ordered Ta0.25Nb0.75P (C2) was studied in DFT-LDA (remark: doubtful: it includes the strain energy of another functional's geometry), where its mixing energy relative to NbP and TaP in the I41md structure equals -1.225 meV per atom.